{"compound": "the gas-phase reaction PdBr → Pd + Br", "method": "ωB97M-V//PBE0-D3(BJ)", "remark": "not checked against measurements", "ΔH_diss(298 K) of the bond [kJ mol⁻¹]": 219.3, "Gibbs free energy of reaction at 298 K and 1 bar [kJ mol⁻¹]": 195, "Gibbs free energy of reaction at 500 K and 1 bar [kJ mol⁻¹]": 179, "Gibbs free energy of reaction at 700 K and 1 bar [kJ mol⁻¹]": 162}